- M-gadolinium tantalate, nickel-on-tantalum substitution (NiTa), 1 in 4: PBEsol lattice constant a 6.866 Å, lattice constant b 10.92 Å, lattice constant c 4.983 Å, mean distance from the doped site to its 4 nearest neighbours 1.835 Å, change in volume per atom -2.326 %
- Ta7WC4 (Pm): PBEsol density of states within about 0.4 eV of the Fermi level 0.317 states/eV per atom
- RbNaCuP (P2_1/m), neutral missing copper atom (VCu), 32-atom cell: r2SCAN net spin moment of the cell 1 μB, largest spin moment on one atom 0.134 μB
- FePd8CuNi (Cm): HSE12s (remark: doubtful: it includes the strain energy of another functional's geometry) energy of mixing from FePd8Cu2 and FePd8Ni2 in the C2/m structure -6.100 meV/atom
- ordered In0.75Ga0.25As (P-4m2), tin-on-indium substitution (SnIn) (site 3 of 3), 1 in 12: LDA calculated gap between filled and empty levels 0.000 eV
- Ta3In (P4/mmm): SG4 volume 18.4 Å³/atom
- Sc2AlSi2 (P4/mbm), (100)-oriented surface, 19.6 Å film: BLYP (remark: doubtful: it includes the strain energy of another functional's geometry) surface energy 1.07 J/m2
- Rb3K2CuP2 (R-3m): WC formation energy -0.26 eV/atom
- Li4SrAs2 (R-3m): HSE06 calculated smallest direct gap 2.123 eV, hole mass (harmonic mean over directions) 0.362 m_e
- KVS2O8 (R-3), neutral missing sulfur atom (Va_S), 36-atom cell, from the pure elements: SOGGA (remark: doubtful: it includes the strain energy of another functional's geometry) formation energy 4.59 eV
- 3R-silver indium oxide, tantalum-on-indium substitution (TaIn), 1 in 7: HSE06 (remark: doubtful: it includes the strain energy of another functional's geometry) substitution energy -2.07 eV
- ScZr2Zn6, (10-10) film, about 13 Å thick ({11-20} on the underlying hexagonal axes), with Li for the outermost Zn: BEEF-vdW work function 4.12 eV